Calculated properties

RuSeTe (space group P2₁/c); hybrid DFT (HSE06); unit-cell edge length a 6.380 Å; b-axis lattice constant 6.178 Å; c-axis lattice parameter 6.390 Å; calculated density 8.394 g/cc; average nearest-neighbor distance 2.526 Å; conventional unit cell angle β 104.9 deg
intermetallic BaIr₂ (space group P4₃32), neutral interstitial O atom, calculated in a cell of 24 atoms; LAK; average DOS within approximately ±0.4 eV of the Fermi level 0.553 states/eV per atom